First-principles data

Crystal, Space group, Case, Functional, Remark, Result
rutile titania, -, lanthanum replacing titanium, DFT-r2SCAN, -, "shortest La–O bond length, q = +1 2.21 angstrom; off-center displacement of La (charge state +1) 0.58 angstrom; shortest La–O bond length, q = -1 2.22 angstrom; off-center displacement of La (charge state -1) 0.39 angstrom"
amorphous In-Ga-Zn oxide (In:Ga:Zn = 2:1:1), -, "Zn atom (bonded to 4 O; 3.64 Å from the defect) at an O vacancy (charge +2; the missing O was bonded to 3 In and 1 Zn; nearest metals Zn at 2.1 Å, In at 2.2 Å, In at 2.8 Å, In at 2.9 Å and Ga at 3.1 Å)", DFT-r2SCAN, "such values missed their lab check; a learned potential made the glass; includes a lasting rearrangement of the glass; the sign means little, as η is near 1", ⁶⁷Zn quadrupole coupling constant (C_Q) -22.6 MHz; EFG tensor asymmetry 0.97
a-In-Zn-O (cation ratio In:Zn = 1:2), -, "In atom (neighbours O at 2.07, 2.12, 2.17 and 2.17 Å; nearest metal Zn at 3.09 Å; 1.96 Å from the defect) at an O vacancy (charge +1; the missing O was bonded to 4 In; nearest metals In at 1.9 Å, In at 2.0 Å, In at 2.5 Å, Zn at 2.9 Å and In at 3.0 Å)", DFT-r2SCAN, not checked against measurements; a learned potential made the glass; it may ionize in a larger cell; this method's Ga and In couplings were 30 to 70% too small in two measured radicals; the isotropic part lacks core polarization; this form is never the stable one in HSE06, isotropic hyperfine interaction with the indium-115 nucleus 704 MHz; ¹¹⁵In A-tensor principal value (smallest by absolute value) 676 MHz; A_mid(¹¹⁵In) (hyperfine principal value of intermediate magnitude) 682 MHz; A_max(¹¹⁵In) (hyperfine principal value of largest magnitude) 753 MHz
single Cu adatom on the Mo(110) surface whose outermost layer is one-quarter Co, -, -, transition-state theory on RPBE with PBEsol's prefactor, "not checked against measurements; the added element's arrangement is assumed; the prefactor is assumed, and may be tenfold off", adatom-surface atom exchange rate per path at 25 °C 1.6e-09 s⁻¹; adatom-surface atom exchange rate per path at 100 °C 3e-05 s⁻¹; adatom-surface atom exchange rate per path at 250 °C 2.2 s⁻¹; adatom-surface atom exchange rate per path at 400 °C 1100 s⁻¹
LuNiP (lutetium nickel phosphide), P6₃/mmc, geometry optimized at the r²SCAN level, DFT-r2SCAN, -, "ρ₀λ product along a (constant mean free path approximation) 16.5 ×10⁻¹⁶ Ω m²; ρλ along the c axis at constant λ 16.1 ×10⁻¹⁶ Ω m²; ρ·λ (constant-MFP model, with ρ taken as 3/Tr σ) 16.3 ×10⁻¹⁶ Ω m²"
aqueous cleavage of the Si-O bond of Si(CH3)3-OSi(OH)3 (a cluster model of a silylated oxide or low-k film) by water (helped by F⁻), -, "1 M etchant, +3 explicit H2O, direct reaction, no adduct formed", ωB97M-V/C-PCM//B3LYP-D4, this method missed its lab check, Gibbs free energy barrier at 25 °C (largest rise from the reactants or any preceding minimum) 111.1 kJ/mol; log10(k_Eyring/s⁻¹) per bond at 25 °C with 1 mol/L etchant -6.7
sulfur-containing Σ = 3 (111)[11̄0] symmetrical tilt (coherent twin) boundary in face-centred cubic Rh, -, "solute in place of Rh, solute density per area 5.33 nm⁻²", DFT-r2SCAN, -, nearest-neighbor S-Rh distance (shortest) 2.31 angstrom; sulfur solute charge by Bader partitioning -0.34 e; solute-induced expansion normal to the boundary (relative to the clean boundary) 0.06 angstrom
"oxygen interstitial defect in a-In-Ga-O, In/Ga = 3/1", -, "site that forms a peroxide in charge state 0, with O–In bond lengths of 2.23 and 2.24 Å for one O and 2.07 and 2.17 Å for the other, EF at the CBM, referenced to ½O₂", DFT-HSE06, "a learned potential made the glass; not checked against measurements, and a related check on crystals missed; one site in one model", "defect formation energy, q = 0 0.84 eV; defect formation energy, q = -2 -0.49 eV"
reduced-density amorphous InGaZnO₄ (ρ = 5.53 g cm⁻³), -, "Zn atom (bonded to 4 O; 2.66 Å from the defect) at interstitial H (charge +1; as a hydroxyl; nearest metals In at 2.5 Å, Zn at 2.6 Å, In at 2.6 Å, Zn at 2.7 Å and Ga at 2.9 Å)", LAK on r²SCAN geometries, such values missed their lab check; a learned potential made the glass; includes a lasting rearrangement of the glass, ⁶⁷Zn quadrupole coupling constant (C_Q) -36.5 MHz
vacuum-separated Hf₀.₅Zr₀.₅O₂ (101) slab containing 5 cation planes and constructed from the tetragonal structure (space group P42/nmc), -, "Miller indices referred to a 3.6 × 3.6 × 5.2 Å cell, alternating Hf and Zr planes, 2×1 supercell, clean surfaces", r²SCAN on r²SCAN+rVV10 geometries, not checked against measurements, E_surf (mean of both faces) 1.27 J/m2; E_rel (reference: bulk monoclinic P21/c) 473.0 meV per cation; bulk energy of the parent phase with respect to monoclinic P21/c bulk 114.1 meV per cation; abs. face-to-face vacuum-level offset 0.03 eV
T-phase (P4mm) KNbO₃ (001) layer between two grounded Pd (001) contacts, -, "17 cation planes thick, ending in NbO2, fcc Pd strained to fit the film, abrupt single-domain model, planes counted from the interface that the polarization points away from", r²SCAN+rVV10, not checked against measurements, electronic density of states D(EF) in cation layer 7 0.032 per eV per cation; electronic density of states D(EF) in cation layer 8 0.00083 per eV per cation; electronic density of states D(EF) in cation layer 9 0.075 per eV per cation; electronic density of states D(EF) in cation layer 10 0.0017 per eV per cation; electronic density of states D(EF) in cation layer 11 0.15 per eV per cation; electronic density of states D(EF) in cation layer 12 0.0031 per eV per cation
interstitial H in amorphous In-Zn oxide (In:Zn = 1:5), -, mean over samples, DFT-HSE06, a learned potential made the glass; not checked against measurements; the RPA puts such levels lower in energy, "(+1/-1) transition level below the conduction band minimum (most stable site for each charge state, hydride only for charge -1) -0.92 eV"
the gas-phase reaction Zr(MeCp)(OMe)3 → Zr(MeCp)(OMe)2 + OMe, -, -, PBE0-D3(BJ), not checked against measurements, "BDE at 298 K 422.3 kJ/mol; entropy of reaction, ΔS_rxn (T = 298 K, P = 1 bar) 180 J/(mol K)"
"SiMe3(NMe2) adsorbed on Ge(100)-(2×1), with one OH and one H on each dimer, and every OH on the same side of the row", -, "coverage 0.78 per nm², intact", r²SCAN+rVV10, -, deformation energy of the surface 0.14 eV; adsorbate strain energy (distortion/interaction analysis) 0.03 eV; interaction energy between the distorted adsorbate and distorted surface -1.01 eV; nonlocal correlation contribution to the adsorption energy (dispersion) -0.37 eV
monoclinic hafnium dioxide, P2₁/c, "iridium interstitial, total magnetic moment 1 μB for q = +2 and 0 μB for q = +1", DFT-HSE06, the host also self-traps holes; such values missed their lab check, PL band width W(0 K) for hole capture by the +1 state 0.47 eV
Au adatom on the Al/Au-terminated (101̄) surface of P21/m AuAl, -, "ideally cleaved surface, lowest-energy termination, cell angle β = 92°", DFT-PBEsol, the same calculation in r2SCAN missed its lab check on pure metals' adatoms; a lower path may exist; may depend on the cell's size; this ideal face wouldn't be stable in equilibrium, migration energy Em for motion across [010] 0.70 eV
gaseous In(iPr-fmd)2, -, "name: bis(N,N'-diisopropylformamidinato)indium", ωB97M-V//ωB97X-D3(BJ), -, cation relaxation energy (E_relaxed − E_neutral geometry) -1.43 eV; ΔE_relax of the anion (neutral geometry → rearranged minimum) -0.96 eV
"Ru(0001), with a quarter layer of O in hcp hollows (2×2)", -, "surface Ru atom (bonded to 9 Ru, and to C of the adsorbate; 1.2 Å below the adsorbate-free surface's top heavy atom) beside reacted HfCp2Me2 (split into C11H13Hf (on O) and CH3 (on Ru)), coverage 0.99 per nm²", r²SCAN ΔSCF on r²SCAN+rVV10 geometries, "its lab check passed, but had no case like this; other products may be lower", "binding energy of the Ru 3d5/2 photoemission line (zero at the Fermi level, calibrated using one measured line) 279.65 eV; ΔEB(Ru 3d5/2) relative to the substrate line -0.35 eV; Ru 3d5/2 core-level shift excluding final-state screening, relative to the same line of the substrate -0.32 eV; final-state contribution to the Ru 3d5/2 core-level shift relative to the substrate peak -0.03 eV"
"Si0.5Ge0.5(100)-(2×1), with one H on each dimer atom", -, "reaction Si-H* + HfCl4 → Si-HfCl3* + HCl (ligand exchange on a hydrogen-ended surface), 1.22 nm² cell", r²SCAN+rVV10, not checked against measurements; one random arrangement of the alloy, "E_ads of the unreacted molecule (negative = bound) -0.47 eV; reaction energy after desorption of the gaseous product, relative to the separated reactants 1.41 eV; E(adsorbed products) − E(separated reactants), before desorption 0.98 eV; desorption energy E_des (gaseous product) 0.43 eV"
"Si(100)-(2×1), with one H on each dimer atom", -, "etch step H2O2(g) → H2O (near the surface, with no covalent bond to it) + O (on the site's own Si and its neighbour Ge), with the surface's Si-Ge (the named bond) parted (the first reaction of H2O2 near the Si-Ge dimer bond of (*Ge)2(*GeH)SiH; Ge in place of three of the site's Si neighbours), 1.18 nm² cell", HSE06-D3(BJ)//r²SCAN+rVV10, not checked against measurements, "adsorption energy E_ads prior to reaction, with negative values for exothermic adsorption -0.21 eV; reaction energy from the separated reactants to the product -4.57 eV"
Sr-Zn compound SrZn₂, Imma, "relaxed using the r2SCAN functional, a the shortest axis and b the longest", r²SCAN + Boltzmann transport with a constant relaxation time, this method missed its lab check on Hall coefficients for a constant mean free path; a component's sign depends on the scattering that is assumed, "ordinary low-field Hall coefficient RH for B ∥ a at 295 K (negative for electrons) -3.15 ×10⁻¹⁰ m³/C; initial slope dρ_H/dB of the ordinary Hall resistivity for B ∥ b at 295 K (negative if electron-like) 5.47 ×10⁻¹⁰ m³/C; initial slope dρ_H/dB of the ordinary Hall resistivity at 295 K for B ∥ c (negative if electron-like) 4.19 ×10⁻¹⁰ m³/C; ordinary Hall coefficient R0 in the weak-field limit at 295 K, averaged over directions (negative for electron-like carriers) 2.17 ×10⁻¹⁰ m³/C"
neutral H atom interacting with a neutral Ar atom in vacuum, -, "zero of energy at infinitely separated atoms, lowest electronic state obtained", scalar-relativistic r²SCAN, not checked against measurements, interaction potential at an internuclear distance of 0.05 Å 3726.9 eV; interaction potential at an internuclear distance of 0.07 Å 2390.8 eV; interaction potential at an internuclear distance of 0.1 Å 1433.3 eV; interaction potential at an internuclear distance of 0.125 Å 1014.0 eV; interaction potential at an internuclear distance of 0.15 Å 753.6 eV; interaction potential at an internuclear distance of 0.2 Å 463.3 eV
"dehydrated amorphous SiO₂ with strained, exposed Si sites and 1.4 free OH/nm²", -, "O atom (bonded to C and Hf, and to Si of the surface; O-C 1.44 Å, O-Hf 2.14 Å, O-surface Si 1.75 Å) of intact adsorbed Hf(OMe)4, areal coverage of 0.69 per square nanometer", PBEsol ΔSCF on r²SCAN+rVV10 geometries, "not checked against measurements; one small patch, and a learned potential made the glass; the surface is metastable, as it has a lower form; at best metastable, as a reacted form is lower", "binding-energy shift ΔEb of the O 1s photoemission peak, with O attached to C and Hf in gaseous hafnium(IV) methoxide as the reference 2.43 eV"
amorphous Al2O3 on amorphous SiO2, -, O atom (bonded to 1 Si at 1.61 Å and 1 Al at 1.74 Å with an angle of 132°; 5.3 Å from the defect's centre; 0.5 Å into the amorphous Al2O3 from the interface) at an O vacancy (charge 0; 0.6 Å into the amorphous Al2O3 from the interface) in a stack, PBEsol ΔSCF on HSE06 geometries, atoms' shifts narrowly missed their lab check; one small model of the interface, O 1s binding energy shift relative to the average inside the defect-free amorphous Al₂O₃ -0.07 eV; ΔE_init(O 1s) relative to the mean binding energy inside defect-free a-Al₂O₃ -0.19 eV; final-state contribution to the O 1s core-level shift relative to the mean line inside defect-free amorphous Al₂O₃ 0.12 eV
one Rh atom on defect-free freestanding single-layer GaSe, -, -, RPBE on r²SCAN+rVV10 geometries, the same calculation in r2SCAN+rVV10 missed its lab check, "maximum binding energy over all sites, relative to the free atom (positive = bound) 4.18 eV; transition-state energy for penetration relative to the free atom -2.08 eV"
amorphous In-Ga oxide (In:Ga = 1:2), -, "In atom (neighbours O at 2.11, 2.15, 2.20, 2.31 and 2.63 Å; H at 1.75 Å; nearest metal Ga at 3.10 Å; 1.75 Å from the defect) at interstitial H (charge -1; as H on metal; nearest metals In at 1.8 Å, In at 2.0 Å, Ga at 2.8 Å, In at 3.0 Å and In at 3.6 Å)", LAK on r²SCAN geometries, "such values missed their lab check, which had only other elements; a learned potential made the glass; usually not the lowest form at this charge; includes a lasting rearrangement of the glass; the sign means little, as η is near 1", C_Q(¹¹⁵In) -364 MHz; EFG tensor asymmetry 0.94
wz-Al₀.₈₃Sc₀.₁₇N with a cation-site In concentration of 12.5%, -, "unstressed single-domain crystal, disorder represented by a single Al₃₄Sc₈In₆N₄₈ quasirandom cell", r²SCAN+rVV10, not checked against measurements, elastic stiffness C11 324 GPa; elastic stiffness C12 142 GPa; elastic stiffness C13 122 GPa; elastic stiffness C33 280 GPa; elastic stiffness C44 96 GPa
oxygen vacancy near the a-Al₂O₃/a-InGaZnO₄ interface, -, "0.4 Å deep in the a-Al₂O₃ layer measured from interface 2, bonded to 2 Al and 2 In", TASK, one site in one model; one charge is only metastable; includes a wider rearrangement of the stack; not converged with the cell's size; an unsure charge correction; a lower structure may be missing; the same calculation in HSE06 missed its lab check, "trap energy ET − EV for the +2/+1 transition, with respect to the a-InGaZnO₄ valence band 3.34 eV; trap energy ET − EV for the +2/0 transition, with respect to the a-InGaZnO₄ valence band 2.58 eV"
the aqueous reaction H2O2 + SiF(OH)2(OSiH3) → SiF(OH)2(OOH) + SiH3(OH), -, "undissociated molecules at 1 mol/L in pure water, no explicit solvent", ωB97M-V/C-PCM//B3LYP-D4, checked against only a few measurements, reaction Gibbs energy ΔrG at 25 °C 33.8 kJ/mol
amorphous Si3N4 with 4.3 NH2 and 4.3 NH per nm², -, "reaction N-H* + Ru(tmm)(CO)3 → N-Ru(CO)3(tmm·H)* (Ru(tmm)(CO)3 = tricarbonyl(trimethylenemethane)ruthenium) at a full inhibitor layer of acetic acid (bound by AcOH + NH2* → C2H3O2* + NH3; 4.3 per nm²), 1.16 nm² cell, gas at 10 Pa", transition-state theory on HSE06-D3(BJ)//r²SCAN+rVV10, not checked against measurements; its edge-sharing tetrahedra may be unusually reactive; one patch of a glass that a learned potential made; other bonds change too; the slab has a lower form; with estimated vibrations, "common logarithm of the forward reaction rate coefficient (per second, from the adsorbed state) at 250 °C -13.4"
interstitial N atom beneath the Al₃Ta(110) surface with Al termination, -, "1.4 N/nm², most stable site at depth ≤ 2.15 Å", RPBE on rescaled rev-vdW-DF2 geometries, the same calculation in rev-vdW-DF2 missed its lab check on pure metals, solution energy of nitrogen with respect to gaseous NH₃ less 3/2 H₂ (exothermic negative) 1.52 eV; energy relative to the adsorbed state N* 1.17 eV
rutile TiO2 with 2 Sc for Ti and 2 Sb for Ti in 8 formula units, -, "lowest arrangement found, stress-free, space group C2/m", DD-PBE0 on r²SCAN+rVV10 geometries, not checked against measurements, theoretical band gap 3.56 eV